First-principles data

Pca2_1 Hf0.5Zr0.5O2 (001) slab in vacuum (6 cation layers), c is the polar axis, cation planes alternate between Hf and Zr, top and bottom surfaces each gain 1 H2O per cell (26 Å²), face names follow the as-cut polarization; r2SCAN+rVV10 (remark: not checked against measurements; the film left that phase as it relaxed, and what it became depends on the search); mean distance from OH to its 2 neighboring cations at the surface with negative polarization charge 2.18 Å; mean q_Bader of OH bound to 2 cations (P− surface) -0.68 e
Pca2_1 ZrO2 (101) slab in vacuum (8 cation layers), top and bottom surfaces each with 3 adsorbed HCl per 37 Å² cell, polar direction c; r2SCAN+rVV10 (remark: not checked against measurements; it may have no barrier to the lower form; only metastable); mean distance from OH to its 2 neighboring cations at the surface with negative polarization charge 2.12 Å; mean q_Bader of OH bound to 2 cations (P− surface) -0.67 e; mean M–(μ_1-H2O) distance on the P− side 2.32 Å; average Bader charge qB of H2O attached to 1 cation on the negatively polarised face 0.00 e
a free-standing (101) film of 8 cation layers cut from polar orthorhombic (Pca21) HfO2, polar axis c, 1×2 cell, with 3 × (OH⁻ added on the positive face and H⁺ added on the negative face) per 73 Å² cell; r2SCAN+rVV10 (remark: not checked against measurements); mean distance from OH to its 2 neighboring cations at the surface with negative polarization charge 2.19 Å; mean q_Bader of OH bound to 2 cations (P− surface) -0.70 e